Relaxed structures from a DFT study of these cases:
- N on O's site with added H near the interface of amorphous SiO2 on amorphous InGaZnO4
- N on O's site near the interface of amorphous SiO2 on amorphous InGaZnO4

They can include metastable forms and reference structures, such as a clean host or a free molecule. Learned potentials proposed many of the starting structures, and made any amorphous part.

A periodic cell (Ga20HIn20NO149Si35Zn20, charge +4, net moment 2 μB), relaxed in r2SCAN:
246
Lattice="11 0 0 0 11 0 0 0 26.3236" pbc="T T T"
Si 9.368 10.018 0.095
O 7.702 10.035 0.23
O 6.752 1.856 0.335
Zn 8.793 2.006 0.322
O 4.608 10.252 0.338
O 9.961 0.482 0.525
Zn 0.536 5.724 0.493
O 1.632 7.387 0.548
O 4.659 3.648 0.596
Ga 6.24 0.131 0.705
O 1.945 2.42 0.661
O 1.868 10.29 0.696
In 5.469 5.772 0.954
O 9.632 5.816 1.104
O 6.791 7.394 1.134
O 10.048 8.936 1.1
In 0.839 0.872 1.566
Zn 2.99 3.725 1.828
In 8.76 7.457 1.946
Ga 0.924 8.674 1.852
O 9.244 2.929 1.967
O 1.115 4.731 2.174
Zn 4.489 9.601 2.531
O 6.098 10.988 2.501
O 4.264 5.503 2.61
Ga 10.664 3.716 2.762
O 2.576 8.608 2.824
O 0.559 10.369 3.048
Zn 7.92 2.307 3.13
O 10.864 7.499 3.088
O 3.484 0.11 3.291
O 0.605 2.155 3.368
O 6.222 2.933 3.512
O 3.505 2.968 3.556
Zn 3.604 7.12 3.619
O 8.149 8.527 3.664
Ga 5.338 4.529 3.787
Zn 0.773 5.944 3.815
Zn 7.317 10.239 3.813
O 6.904 5.616 3.911
In 4.983 1.326 4.005
O 5.099 8.351 4.02
Ga 2.169 10.092 4.053
O 8.527 0.804 4.196
O 10.198 4.525 4.391
In 10.595 0.639 4.646
Ga 2.15 2.387 4.607
Zn 6.727 7.425 4.724
In 9.891 8.203 4.843
O 2.327 6.322 4.877
O 1.763 0.72 5.326
In 8.287 4.915 5.287
O 6.113 10.934 5.256
O 4.694 4.911 5.479
O 2.669 9.153 5.596
O 10.857 9.818 5.64
Zn 4.905 9.339 5.774
O 1.661 3.665 5.872
O 8.557 6.931 5.897
O 4.57 2.128 6.01
Ga 2.941 5.018 6.163
O 0.135 7.064 6.176
In 7.759 1.054 6.305
O 9.919 1.775 6.34
Zn 10.757 3.585 6.27
O 7.245 3.266 6.362
Ga 1.863 7.667 6.396
Ga 5.383 3.707 6.719
O 6.073 7.951 6.704
O 8.354 9.998 6.957
O 9.354 4.676 7.207
In 2.089 10.577 7.165
O 3.052 6.514 7.34
Ga 4.639 0.935 7.399
Zn 10.144 10.108 7.404
Ga 9.902 6.496 7.458
O 4.256 10.13 7.514
O 3.693 4.013 7.783
Zn 5.075 6.681 7.804
Ga 7.431 8.623 7.758
O 6.378 1.052 7.904
O 6.162 4.983 7.99
O 1.584 8.676 8.116
O 2.969 1.237 8.23
O 0.412 0.096 8.34
Ga 7.828 3.849 8.255
Zn 10.339 1.696 8.375
Ga 2.408 2.94 8.555
O 8.624 7.382 8.578
O 0.583 3.235 8.678
O 0.272 6.116 8.76
O 8.591 2.223 8.856
In 2.227 6.96 9.319
O 4.419 7.677 9.44
O 6.913 9.343 9.418
Zn 4.873 4.277 9.643
In 4.726 9.674 9.621
Ga 6.715 1.271 9.69
Ga 10.78 4.603 9.683
O 6.474 3.17 9.793
Zn 0.973 9.701 9.841
O 8.864 4.767 9.881
Ga 8.149 6.5 10.203
O 5.101 0.568 10.289
O 3.18 3.052 10.273
O 3.581 5.625 10.499
In 8.505 9.66 10.717
O 2.759 10.159 10.672
O 10.373 10.473 10.656
O 6.519 6.165 10.895
O 1.359 8.001 10.987
In 3.23 1.152 11.06
O 7.835 0.848 11.154
In 8.079 3.124 11.184
Ga 4.864 6.83 11.182
O 0.654 4.992 11.262
O 9.195 7.415 11.401
Zn 2.56 4.343 11.55
O 10.003 2.71 11.561
Ga 10.576 0.96 11.744
O 1.31 1.532 12.013
O 4.647 8.536 12.079
O 5.277 3.392 12.258
In 0.166 6.862 12.277
In 2.554 9.018 12.52
O 7.698 9.37 12.56
N 6.418 3.319 12.697
Zn 0.142 3.821 12.811
O 3.586 0.868 13.107
O 4.46 5.999 13.119
Zn 7.832 0.426 13.157
Ga 6.013 9.029 13.205
O 9.867 0.058 13.271
Zn 8.548 7.753 13.314
O 2.286 4.435 13.439
O 2.118 7.098 13.45
O 10.195 5.432 13.581
H 5.234 5.668 13.631
O 10.373 8.361 13.619
O 6.009 10.813 13.654
O 1.259 10.178 13.804
Si 2.994 5.81 13.947
In 1.707 1.33 14.092
Si 10.67 9.868 14.095
Si 4.677 0.513 14.248
O 10.922 2.54 14.247
O 6.689 7.658 14.239
O 8.174 1.96 14.406
O 3.918 10.188 14.928
O 6.369 5.162 14.963
O 5.045 1.813 15.064
Si 9.572 2.452 15.126
In 6.531 3.15 15.087
Si 9.799 5.408 15.157
O 8.642 6.542 15.346
Si 6.996 6.566 15.426
O 9.107 3.973 15.547
O 3.421 5.786 15.504
O 10.199 10.028 15.638
O 2.281 1.743 15.948
O 0.088 5.633 16.079
O 9.897 1.539 16.4
Si 4.044 9.894 16.54
Si 9.586 10.993 16.787
O 4.627 3.874 16.895
O 6.555 7.082 16.873
O 4.243 8.348 16.86
O 5.443 10.609 16.868
O 7.978 10.858 16.87
Si 3.612 5.167 16.994
O 2.78 10.517 17.299
Si 2.504 1.132 17.404
O 6.413 1.983 17.441
Si 6.641 0.342 17.619
O 2.136 4.798 17.554
Si 0.628 5.424 17.596
Si 5.268 7.485 17.783
Si 5.038 2.741 17.996
O 4.388 6.148 18.035
O 3.826 1.722 18.154
O 10.26 10.699 18.209
O 0.669 6.898 18.262
O 1.273 1.41 18.383
O 10.607 4.454 18.395
Si 10.995 0.81 19.144
O 5.862 8.28 19.073
O 6.578 10.889 19.166
O 9.964 2.039 19.393
O 5.448 3.405 19.392
O 2.652 8.008 19.646
Si 10.347 3.571 19.734
Si 1.16 7.369 19.722
Si 5.886 9.661 19.981
O 4.323 9.927 20.303
O 3.186 4.265 20.446
O 0.189 8.484 20.38
O 0.446 0.124 20.514
O 0.714 3.52 20.595
O 9.135 4.197 20.63
Si 4.756 4.028 20.702
O 1.213 6.071 20.681
Si 3.344 8.786 20.895
O 5.434 5.473 20.989
Si 1.76 4.618 21.103
Si 0.651 9.745 21.304
O 6.609 9.572 21.419
O 2.193 9.519 21.747
O 4.109 7.686 21.819
O 4.952 3.045 21.968
Si 8.815 3.983 22.197
Si 5.05 6.446 22.218
O 7.535 3.043 22.459
O 1.892 4.63 22.715
O 10.82 9.842 22.664
O 6.05 0.84 22.769
O 6.434 7.029 22.785
O 8.914 8.059 22.829
Si 6.714 10.367 22.847
Si 6.103 2.436 22.918
O 10.171 3.42 22.885
O 8.543 5.403 22.977
O 8.307 10.618 23.083
Si 7.943 6.872 23.288
O 4.347 5.507 23.364
Si 9.437 9.509 23.359
Si 2.907 4.977 23.905
O 6.066 9.566 24.088
Si 10.579 3.379 24.444
O 5.77 2.86 24.463
O 0.717 2.247 24.689
O 2.967 3.606 24.801
O 2.366 6.239 24.785
O 7.845 6.925 24.924
O 9.73 9.505 24.949
O 10.911 4.828 25.143
O 2.899 8.992 25.087
O 2.971 0.832 25.164
O 9.124 3.088 25.167
Si 2.202 2.281 25.359
In 6.327 8.335 25.642
In 8.763 5.168 25.686
Si 2.825 7.483 25.719
Si 3.087 10.382 25.932
Si 5.934 3.175 26.031
O 4.399 7.209 26.159
O 6.874 4.506 26.281

A periodic cell (Ga20HIn20NO149Si35Zn20, charge +6), relaxed in r2SCAN:
246
Lattice="11 0 0 0 11 0 0 0 26.3236" pbc="T T T"
Si 9.409 10.028 0.058
O 7.742 10.034 0.204
Zn 8.813 2.002 0.302
O 6.782 1.863 0.365
Zn 0.597 5.745 0.424
O 4.605 10.283 0.386
O 9.986 0.491 0.508
O 4.692 3.672 0.625
O 1.69 7.398 0.552
Ga 6.279 0.123 0.683
O 1.956 2.412 0.653
O 1.87 10.289 0.693
In 5.516 5.788 0.971
O 9.701 5.804 1.126
O 6.845 7.405 1.128
O 10.1 8.948 1.062
In 0.839 0.886 1.555
Zn 3.024 3.724 1.787
Ga 0.976 8.71 1.797
O 9.317 2.919 1.947
In 8.816 7.48 1.903
O 1.199 4.756 2.114
O 6.141 0.015 2.493
Zn 4.488 9.66 2.464
O 4.315 5.557 2.63
Ga 10.737 3.755 2.683
O 2.616 8.657 2.808
Zn 7.972 2.348 3.109
O 10.937 7.535 3.051
O 0.57 10.398 3.065
O 3.503 0.172 3.28
O 0.662 2.198 3.36
O 3.569 3.036 3.539
O 6.278 2.984 3.492
Zn 3.657 7.173 3.573
O 8.213 8.581 3.626
Zn 0.894 5.991 3.707
Ga 5.365 4.557 3.793
O 6.934 5.678 3.848
Zn 7.365 10.289 3.801
In 5.043 1.365 3.932
O 5.136 8.427 3.978
Ga 2.2 10.13 4.028
O 8.549 0.855 4.217
O 10.296 4.578 4.317
In 10.62 0.695 4.63
Ga 2.225 2.389 4.57
Zn 6.765 7.491 4.622
In 9.983 8.272 4.774
O 2.405 6.334 4.851
In 8.392 5.022 5.129
O 1.786 0.744 5.315
O 6.145 10.996 5.281
O 4.803 4.942 5.534
O 2.676 9.183 5.58
Zn 4.933 9.361 5.715
O 10.819 9.897 5.691
O 4.584 2.166 5.931
O 1.76 3.652 5.879
O 8.628 7.017 5.857
Zn 10.84 3.631 6.121
Ga 3.015 5.011 6.114
O 0.208 7.145 6.134
O 7.345 3.334 6.234
In 7.743 1.124 6.314
O 9.958 1.851 6.33
Ga 1.946 7.665 6.366
O 6.09 7.915 6.642
Ga 5.47 3.655 6.722
O 9.482 4.774 7.064
O 8.276 10.14 7.084
In 2.04 10.591 7.134
Ga 4.629 0.961 7.296
O 3.092 6.475 7.322
Ga 9.965 6.599 7.388
O 4.303 10.159 7.436
Zn 10.086 10.192 7.427
Zn 5.12 6.601 7.692
Ga 7.418 8.625 7.698
O 3.806 3.989 7.824
O 6.268 1.392 7.99
Ga 8.031 3.974 7.996
O 6.286 4.845 8.076
O 1.69 8.693 8.137
O 2.981 1.218 8.192
Zn 10.406 1.778 8.299
O 0.397 0.112 8.379
Ga 2.469 2.932 8.54
O 8.676 7.452 8.538
O 0.652 3.273 8.672
O 0.326 6.189 8.713
O 8.623 2.393 8.782
In 2.273 6.944 9.302
O 4.431 7.635 9.347
O 6.804 9.282 9.349
In 4.623 9.644 9.481
Zn 4.92 4.234 9.633
Ga 10.864 4.677 9.607
Ga 6.422 1.306 9.837
O 8.948 4.809 9.755
Zn 0.941 9.62 9.835
Ga 8.218 6.516 10.141
O 3.182 2.984 10.292
O 5.003 0.388 10.434
O 6.269 3.072 10.395
O 3.639 5.596 10.526
In 8.401 9.755 10.556
O 2.716 10.064 10.692
O 10.341 10.37 10.68
In 8.258 3.034 10.841
O 6.585 6.206 10.836
Ga 4.934 6.867 11.019
O 1.383 7.891 11.021
O 7.791 0.81 11.059
In 3.138 1.075 11.075
O 0.649 4.919 11.258
O 9.292 7.283 11.386
Zn 2.548 4.304 11.52
O 9.986 2.575 11.671
Ga 10.586 0.828 11.792
O 1.293 1.424 12.069
O 4.625 8.347 12.18
In 0.183 6.762 12.314
O 7.655 9.303 12.41
In 2.543 8.907 12.533
Zn 0.142 3.739 12.815
O 6.189 4.245 12.857
N 5.033 4.267 12.853
Zn 7.828 0.372 13.096
O 3.645 0.936 13.111
Zn 8.565 7.734 13.143
O 4.534 5.645 13.185
Ga 6.034 8.951 13.182
O 9.841 10.962 13.317
O 2.234 4.309 13.441
O 2.194 6.975 13.507
O 10.177 5.339 13.631
O 10.368 8.263 13.655
O 6.042 10.728 13.681
O 1.255 10.094 13.837
Si 2.987 5.638 13.974
In 1.761 1.254 14.137
Si 10.663 9.773 14.135
Si 4.745 0.546 14.231
O 6.828 7.578 14.223
O 8.178 1.936 14.335
O 10.974 2.474 14.285
O 5.221 1.894 14.921
O 3.92 10.275 14.947
Si 9.597 2.351 15.085
H 5.45 5.233 15.243
Si 9.827 5.303 15.212
O 6.421 5.129 15.344
In 6.774 2.974 15.546
O 3.548 5.615 15.51
Si 7.119 6.672 15.544
O 9.073 3.861 15.58
O 8.701 6.423 15.551
O 10.175 9.926 15.675
O 2.447 1.771 15.935
O 0.146 5.479 16.093
O 9.839 1.445 16.375
Si 4.017 9.927 16.547
Si 9.579 10.905 16.82
O 6.564 7.274 16.895
O 4.2 8.373 16.861
O 5.42 10.636 16.902
O 7.964 10.791 16.944
O 4.665 3.824 17.008
Si 3.638 5.118 17.072
O 2.747 10.532 17.309
Si 2.518 1.152 17.409
O 6.431 1.962 17.508
O 2.169 4.768 17.611
Si 0.643 5.365 17.639
Si 6.637 0.279 17.694
Si 5.237 7.554 17.813
O 4.447 6.155 18.014
Si 5.03 2.704 18.136
O 3.826 1.683 18.244
O 10.284 10.665 18.229
O 1.222 1.475 18.273
O 0.675 6.857 18.255
O 10.621 4.394 18.42
Si 0.039 0.796 19.129
O 5.804 8.319 19.119
O 6.521 10.903 19.243
O 9.985 1.987 19.441
O 5.486 3.36 19.503
Si 1.145 7.347 19.725
O 2.649 7.972 19.673
Si 10.367 3.525 19.775
Si 5.822 9.674 20.067
O 0.638 0.094 20.427
O 0.17 8.475 20.352
O 4.259 9.928 20.377
O 3.212 4.304 20.452
O 0.749 3.489 20.614
O 9.136 4.16 20.627
O 1.18 6.045 20.68
Si 4.766 4.04 20.784
Si 3.315 8.742 20.949
O 5.482 5.47 21.045
Si 1.772 4.614 21.12
Si 0.652 9.731 21.277
O 6.564 9.572 21.486
O 4.125 7.661 21.846
O 2.143 9.409 21.822
O 4.908 3.062 22.051
Si 8.806 3.975 22.198
Si 5.083 6.446 22.272
O 7.513 3.052 22.465
O 10.733 9.955 22.557
O 1.922 4.636 22.727
O 6.011 0.855 22.794
O 8.924 8.082 22.813
O 10.167 3.409 22.875
O 8.554 5.413 22.941
O 6.448 7.052 22.863
Si 6.665 10.384 22.908
Si 6.092 2.446 22.96
O 8.252 10.627 23.152
Si 7.985 6.878 23.291
Si 9.422 9.542 23.338
O 4.378 5.503 23.407
Si 2.932 4.971 23.925
O 5.998 9.609 24.156
Si 10.592 3.377 24.427
O 5.794 2.868 24.507
O 0.73 2.248 24.674
O 2.988 3.599 24.817
O 2.391 6.231 24.808
O 7.931 6.929 24.932
O 9.793 9.527 24.914
O 10.93 4.831 25.118
O 2.939 8.995 25.091
O 2.981 0.826 25.158
O 9.14 3.097 25.161
Si 2.211 2.273 25.349
In 6.378 8.307 25.621
In 8.803 5.163 25.712
Si 2.876 7.486 25.717
Si 3.103 10.386 25.933
Si 5.968 3.186 26.068
O 4.449 7.211 26.155
O 6.916 4.51 26.319

A periodic cell (Ga20HIn20NO149Si35Zn20, charge +6), relaxed in r2SCAN:
246
Lattice="11 0 0 0 11 0 0 0 26.3236" pbc="T T T"
Si 9.439 10.043 0.035
O 7.771 10.043 0.182
Zn 8.834 2.015 0.302
O 6.802 1.869 0.353
Zn 0.612 5.751 0.428
O 4.632 10.288 0.384
O 10.01 0.503 0.506
O 1.716 7.399 0.55
O 4.715 3.675 0.625
Ga 6.307 0.129 0.682
O 1.977 2.419 0.658
O 1.897 10.295 0.697
In 5.538 5.796 0.973
O 10.129 8.955 1.033
O 9.715 5.817 1.119
O 6.864 7.417 1.116
In 0.86 0.889 1.559
Zn 3.048 3.73 1.792
Ga 1.005 8.715 1.792
In 8.837 7.5 1.886
O 9.331 2.922 1.954
O 1.214 4.758 2.117
O 6.166 0.018 2.492
Zn 4.518 9.664 2.475
O 4.328 5.556 2.626
Ga 10.755 3.753 2.688
O 2.644 8.662 2.81
O 10.959 7.545 3.038
Zn 7.988 2.341 3.114
O 0.593 10.401 3.068
O 3.527 0.175 3.289
O 0.681 2.198 3.366
O 6.295 2.978 3.504
O 3.591 3.038 3.551
Zn 3.683 7.176 3.579
O 8.232 8.585 3.615
Zn 0.91 5.998 3.704
Ga 5.372 4.55 3.794
O 6.937 5.673 3.849
Zn 7.383 10.289 3.806
In 5.063 1.362 3.954
O 5.164 8.425 3.996
Ga 2.223 10.133 4.031
O 8.567 0.854 4.226
O 10.311 4.575 4.32
In 10.637 0.696 4.639
Ga 2.239 2.395 4.577
Zn 6.795 7.487 4.639
O 2.42 6.342 4.849
In 9.997 8.273 4.763
In 8.4 5.005 5.118
O 1.804 0.75 5.327
O 6.164 10.989 5.287
O 4.811 4.938 5.535
O 2.701 9.193 5.586
Zn 4.95 9.36 5.737
O 10.83 9.894 5.692
O 8.637 7.003 5.827
O 1.776 3.661 5.882
O 4.61 2.155 5.966
Zn 10.855 3.634 6.125
Ga 3.027 5.023 6.12
O 0.217 7.142 6.12
O 7.354 3.32 6.243
In 7.754 1.117 6.327
O 9.973 1.854 6.339
Ga 1.952 7.676 6.36
Ga 5.476 3.664 6.732
O 6.105 7.926 6.68
O 9.491 4.772 7.065
O 8.293 10.145 7.096
In 2.068 10.602 7.146
Ga 4.652 0.967 7.346
O 3.103 6.491 7.32
Ga 9.964 6.603 7.369
Zn 10.106 10.187 7.433
O 4.317 10.164 7.468
Zn 5.127 6.619 7.731
Ga 7.422 8.655 7.738
O 3.82 4.007 7.839
O 6.302 1.353 8.037
Ga 8.043 3.968 7.994
O 6.301 4.832 8.082
O 1.677 8.701 8.121
O 3 1.228 8.241
Zn 10.418 1.782 8.306
O 0.415 0.122 8.382
O 8.68 7.452 8.523
Ga 2.492 2.955 8.563
O 0.668 3.279 8.683
O 0.322 6.199 8.7
O 8.645 2.409 8.809
In 2.265 6.957 9.29
O 4.412 7.643 9.373
O 6.832 9.276 9.41
In 4.65 9.64 9.519
Ga 10.856 4.686 9.59
Zn 4.969 4.267 9.671
O 8.946 4.829 9.766
Zn 0.933 9.634 9.824
Ga 6.45 1.266 9.886
Ga 8.18 6.522 10.116
O 3.189 2.996 10.326
O 6.256 3.039 10.44
O 5.008 0.379 10.492
O 3.601 5.603 10.513
O 6.524 6.165 10.717
In 8.429 9.648 10.674
O 2.709 10.061 10.692
O 10.339 10.375 10.682
In 8.24 3.064 10.857
In 3.11 1.072 11.043
O 1.345 7.913 10.995
O 7.819 0.783 11.103
Ga 4.903 6.847 11.056
O 0.615 4.943 11.249
O 9.186 7.372 11.383
Zn 2.506 4.332 11.508
O 9.959 2.607 11.704
Ga 10.539 0.854 11.764
O 1.262 1.434 12.039
O 4.623 8.359 12.192
In 0.125 6.795 12.262
In 2.52 8.903 12.52
O 7.664 9.317 12.547
Zn 0.119 3.769 12.837
O 6.117 4.279 12.845
Zn 7.811 0.39 13.123
O 3.577 0.862 13.121
O 4.446 5.635 13.117
Ga 6.029 8.903 13.248
O 9.823 0.002 13.319
Zn 8.536 7.68 13.267
O 2.191 4.298 13.437
N 5.112 4.415 13.434
O 2.148 6.973 13.453
O 10.182 5.378 13.614
O 10.355 8.29 13.617
O 6.015 10.727 13.734
O 1.226 10.111 13.837
Si 2.914 5.647 13.985
In 1.658 1.249 14.106
Si 10.63 9.791 14.12
Si 4.636 0.377 14.215
O 6.748 7.478 14.217
O 10.918 2.461 14.296
O 8.069 1.978 14.407
O 3.87 10.096 14.924
O 5.026 1.785 15.026
Si 9.532 2.387 15.112
Si 9.833 5.357 15.206
H 4.154 2.114 15.415
In 6.675 3.117 15.541
O 6.468 5.089 15.469
O 3.406 5.657 15.513
O 8.721 6.511 15.471
O 9.121 3.91 15.584
Si 7.082 6.559 15.561
O 10.148 9.933 15.661
O 2.597 1.724 15.866
O 0.165 5.52 16.081
O 9.777 1.447 16.377
Si 3.982 9.83 16.554
O 5.357 10.622 16.843
Si 9.521 10.9 16.799
O 4.581 3.732 16.942
O 6.613 7.325 16.886
O 4.183 8.309 16.94
O 7.907 10.762 16.887
Si 3.648 5.111 17.023
O 2.707 10.491 17.264
Si 2.522 1.11 17.378
O 6.369 1.935 17.463
Si 6.586 0.253 17.642
O 2.188 4.771 17.625
Si 0.664 5.373 17.625
Si 5.295 7.494 17.82
O 4.532 6.07 17.981
O 1.163 1.453 18.12
Si 4.992 2.68 18.128
O 10.213 10.662 18.216
O 3.796 1.637 18.255
O 0.684 6.859 18.256
O 10.643 4.396 18.404
Si 0.023 0.79 19.069
O 5.819 8.263 19.146
O 6.486 10.867 19.188
O 10.005 1.994 19.424
O 5.456 3.378 19.466
Si 1.141 7.338 19.731
O 2.655 7.937 19.691
Si 10.388 3.531 19.76
Si 5.824 9.643 20.052
O 0.7 0.09 20.332
O 0.173 8.483 20.335
O 4.26 9.905 20.356
O 3.216 4.333 20.456
O 0.77 3.481 20.601
O 9.16 4.161 20.619
O 1.149 6.043 20.697
Si 4.769 4.063 20.768
O 5.495 5.487 21.028
Si 3.317 8.73 20.952
Si 1.771 4.62 21.124
Si 0.664 9.754 21.234
O 6.573 9.59 21.469
O 2.142 9.419 21.807
O 4.133 7.669 21.867
O 4.934 3.076 22.024
Si 8.83 3.988 22.191
Si 5.102 6.452 22.268
O 7.534 3.07 22.463
O 10.716 10.023 22.485
O 1.934 4.634 22.73
O 6.018 0.87 22.782
O 6.472 7.059 22.849
O 8.948 8.107 22.803
Si 6.109 2.462 22.949
O 10.188 3.422 22.873
O 8.585 5.433 22.924
Si 6.668 10.397 22.895
O 8.252 10.646 23.146
Si 8.012 6.897 23.278
Si 9.439 9.578 23.31
O 4.4 5.497 23.396
Si 2.951 4.975 23.921
O 6.002 9.614 24.139
Si 10.614 3.389 24.427
O 5.806 2.88 24.496
O 0.751 2.259 24.677
O 3.007 3.608 24.82
O 2.414 6.244 24.793
O 7.956 6.948 24.919
O 9.838 9.575 24.881
O 10.951 4.843 25.116
O 2.96 9.004 25.092
O 3.001 0.835 25.163
O 9.161 3.11 25.16
Si 2.232 2.281 25.354
In 6.392 8.318 25.608
In 8.821 5.178 25.703
Si 2.899 7.492 25.712
Si 3.128 10.393 25.936
Si 5.987 3.194 26.059
O 4.471 7.213 26.147
O 6.933 4.521 26.306

A periodic cell (Ga20HIn20NO149Si35Zn20, charge +6), relaxed in r2SCAN:
246
Lattice="11 0 0 0 11 0 0 0 26.3236" pbc="T T T"
Si 9.402 10.024 0.065
O 7.74 10.027 0.229
O 6.782 1.859 0.346
Zn 8.815 2 0.278
Zn 0.597 5.738 0.413
O 4.6 10.278 0.383
O 9.984 0.488 0.507
O 1.696 7.388 0.547
O 1.955 2.403 0.647
O 4.702 3.666 0.61
Ga 6.274 0.122 0.67
O 1.867 10.281 0.69
In 5.516 5.78 0.949
O 9.698 5.797 1.113
O 6.836 7.402 1.117
O 10.101 8.948 1.069
In 0.834 0.879 1.55
Zn 3.027 3.713 1.769
Ga 0.98 8.701 1.784
O 9.31 2.916 1.93
In 8.807 7.474 1.88
O 1.194 4.745 2.11
O 6.133 0.028 2.485
Zn 4.484 9.666 2.455
O 4.316 5.557 2.616
Ga 10.726 3.75 2.674
O 2.62 8.658 2.802
O 10.947 7.523 3.037
Zn 7.961 2.345 3.081
O 0.564 10.392 3.066
O 3.497 0.175 3.28
O 0.65 2.191 3.355
O 3.559 3.039 3.534
O 6.278 2.99 3.508
Zn 3.665 7.175 3.557
O 8.212 8.582 3.611
Zn 0.904 5.98 3.691
Ga 5.357 4.564 3.79
Zn 7.363 10.293 3.782
In 5.037 1.37 3.924
O 6.921 5.682 3.853
O 5.14 8.433 3.982
Ga 2.195 10.129 4.019
O 8.541 0.861 4.207
O 10.282 4.557 4.318
In 10.607 0.691 4.629
Ga 2.212 2.385 4.56
Zn 6.774 7.498 4.62
In 9.986 8.258 4.747
O 2.413 6.334 4.839
In 8.379 5.003 5.119
O 6.145 0.002 5.275
O 1.766 0.742 5.313
O 4.793 4.945 5.539
O 2.669 9.187 5.575
Zn 4.935 9.373 5.71
O 10.782 9.886 5.69
O 8.633 7.001 5.834
O 4.564 2.165 5.92
O 1.743 3.648 5.873
Zn 10.82 3.614 6.127
Ga 2.998 5.007 6.103
O 0.211 7.118 6.105
O 7.327 3.34 6.247
In 7.726 1.136 6.304
O 9.932 1.838 6.346
Ga 1.939 7.664 6.346
Ga 5.455 3.647 6.719
O 6.096 7.935 6.659
O 9.457 4.761 7.071
O 8.242 10.187 7.142
In 2.021 10.588 7.13
Ga 4.605 0.973 7.296
O 3.068 6.469 7.324
Ga 9.956 6.585 7.346
O 4.304 10.168 7.436
Zn 10.064 10.186 7.426
Zn 5.096 6.603 7.652
Ga 7.388 8.672 7.74
O 3.776 3.975 7.814
O 6.23 1.456 7.995
Ga 8.002 3.976 8.015
O 6.255 4.855 8.09
O 1.645 8.689 8.106
O 2.953 1.219 8.181
Zn 10.362 1.764 8.326
O 0.379 0.111 8.374
Ga 2.429 2.925 8.525
O 8.679 7.474 8.506
O 0.618 3.271 8.661
O 0.27 6.193 8.726
O 8.581 2.395 8.822
In 2.216 6.973 9.285
O 4.428 7.652 9.32
O 6.802 9.268 9.418
In 4.617 9.672 9.486
Zn 4.85 4.198 9.594
Ga 10.848 4.662 9.628
Ga 6.398 1.381 9.845
O 8.912 4.816 9.768
Zn 0.907 9.653 9.842
Ga 8.376 6.581 10.106
O 3.169 2.989 10.283
O 4.987 0.439 10.407
O 6.256 3.148 10.427
O 3.63 5.595 10.504
O 2.705 10.093 10.613
In 8.353 9.867 10.656
O 10.315 10.447 10.684
In 8.248 3.026 10.899
O 6.608 6.372 10.859
Ga 4.803 6.929 11.005
O 1.413 7.951 11.024
In 3.12 1.079 11.073
O 7.708 0.87 11.15
O 0.671 4.936 11.247
Zn 2.531 4.311 11.514
O 9.325 7.197 11.474
O 10.043 2.62 11.587
H 6.684 5.711 11.586
Ga 10.589 0.87 11.849
O 1.313 1.477 12.098
O 4.635 8.388 12.148
In 0.266 6.795 12.339
O 7.699 9.217 12.463
In 2.586 9.057 12.564
O 6.323 4.522 12.732
Zn 0.146 3.748 12.844
O 3.552 0.471 13.059
O 4.563 5.661 13.11
Ga 6.084 8.818 13.222
Zn 7.777 0.4 13.262
Zn 8.611 7.645 13.271
O 9.773 10.964 13.311
O 2.294 4.326 13.433
N 5.314 4.566 13.382
O 2.278 7.008 13.442
O 10.309 5.371 13.633
O 10.403 8.28 13.652
O 1.198 10.137 13.83
O 6.054 10.575 13.77
Si 2.994 5.669 14.004
O 6.779 7.361 14.14
Si 10.62 9.79 14.142
Si 4.677 0.307 14.236
In 1.724 1.236 14.169
O 10.889 2.393 14.221
O 8.082 2.042 14.399
O 5.052 1.738 14.785
O 3.889 10.045 14.993
Si 9.54 2.42 15.12
Si 9.916 5.372 15.217
O 8.772 6.517 15.421
In 6.436 3.024 15.45
O 6.561 5.019 15.469
O 3.506 5.678 15.515
Si 7.13 6.501 15.531
O 9.251 3.94 15.609
O 10.152 9.942 15.68
O 2.423 1.709 15.954
O 0.238 5.612 16.09
O 9.806 1.46 16.37
Si 3.983 9.812 16.618
O 6.635 7.317 16.817
O 7.908 10.79 16.847
Si 9.523 10.926 16.806
O 4.589 3.717 16.93
O 5.359 10.593 16.909
Si 3.703 5.112 17.034
O 4.195 8.29 17.012
O 2.704 10.463 17.328
Si 2.483 1.083 17.43
O 6.343 1.913 17.464
O 2.233 4.834 17.633
Si 0.704 5.42 17.636
Si 6.601 0.254 17.65
Si 5.359 7.477 17.814
O 4.619 6.042 17.992
Si 4.974 2.656 18.116
O 10.173 10.681 18.243
O 1.174 1.412 18.269
O 3.771 1.633 18.277
O 0.688 6.893 18.293
O 10.677 4.426 18.389
Si 10.96 0.801 19.13
O 5.925 8.229 19.137
O 6.582 10.844 19.198
O 9.953 2.037 19.41
O 5.437 3.373 19.452
Si 10.381 3.563 19.736
O 2.673 7.931 19.707
Si 1.156 7.349 19.766
Si 5.902 9.614 20.034
O 4.332 9.877 20.304
O 0.202 8.494 20.389
O 0.524 0.125 20.459
O 3.207 4.334 20.47
O 0.753 3.488 20.593
O 9.166 4.216 20.608
O 1.154 6.05 20.726
Si 4.763 4.055 20.756
Si 3.356 8.752 20.933
O 5.487 5.48 21.034
Si 1.76 4.614 21.127
Si 0.678 9.762 21.293
O 6.609 9.56 21.477
O 2.206 9.508 21.766
O 4.139 7.685 21.879
O 4.931 3.064 22.014
Si 8.829 3.996 22.17
Si 5.085 6.447 22.268
O 7.533 3.075 22.433
O 10.816 9.914 22.628
O 1.908 4.605 22.738
O 6.056 0.863 22.762
O 8.931 8.09 22.804
Si 6.117 2.457 22.924
O 10.18 3.415 22.855
O 8.576 5.42 22.948
O 6.451 7.04 22.88
Si 6.717 10.396 22.881
O 8.308 10.644 23.111
Si 7.997 6.884 23.286
Si 9.454 9.539 23.337
O 4.372 5.493 23.392
Si 2.932 4.958 23.917
O 6.06 9.641 24.153
Si 10.6 3.373 24.407
O 5.809 2.87 24.477
O 0.733 2.241 24.665
O 2.995 3.591 24.82
O 2.391 6.22 24.802
O 7.951 6.938 24.93
O 9.769 9.513 24.925
O 9.145 3.091 25.138
O 10.936 4.822 25.112
O 2.937 8.989 25.084
O 2.979 0.818 25.154
Si 2.212 2.266 25.341
In 6.386 8.303 25.597
In 8.81 5.157 25.686
Si 2.878 7.477 25.704
Si 3.099 10.379 25.927
Si 5.974 3.183 26.039
O 4.454 7.207 26.136
O 6.921 4.507 26.298
